Calculated properties

We ran scalar-relativistic r²SCAN on the isolated neutral Cu–Bi diatomic system (lowest-lying state found, measured from the free-atom dissociation limit) (remark: not checked against measurements) and found that its interaction energy (0.35 Å apart) is 8424.8 eV, its interaction energy (0.4 Å apart) is 5793.9 eV, its interaction energy (0.45 Å apart) is 4105.8 eV, its interaction energy (0.5 Å apart) is 2947.3 eV, its interaction energy (0.6 Å apart) is 1555.5 eV and its interaction energy (0.7 Å apart) is 873.0 eV.

We ran scalar-relativistic r²SCAN on the isolated neutral Ti–Hg diatomic system (lowest-lying state found, measured from the free-atom dissociation limit) (remark: not checked against measurements) and found that its interaction energy (0.7 Å apart) is 739.5 eV, its interaction energy (0.8 Å apart) is 436.5 eV and its interaction energy (0.9 Å apart) is 268.4 eV.

When the isolated neutral Sr–Rh diatomic system (lowest-lying state found, measured from the free-atom dissociation limit) is calculated with scalar-relativistic MP2 (remark: not checked against measurements; far from CCSD(T), as second order isn't enough), the interaction energy (1.5 Å apart) is 12.66 eV and the interaction energy (1.6 Å apart) is 5.771 eV.

We ran scalar-relativistic Hartree-Fock on an isolated pair of neutral Be and Co atoms (lowest electronic state found, relative to the separate atoms) (remark: not checked against measurements) and found that its interaction energy (0.8 Å apart) is 48.66 eV, its interaction energy (0.9 Å apart) is 31.15 eV, its interaction energy (1 Å apart) is 20.79 eV, its interaction energy (1.1 Å apart) is 14.47 eV, its interaction energy (1.2 Å apart) is 10.49 eV and its interaction energy (1.3 Å apart) is 7.781 eV.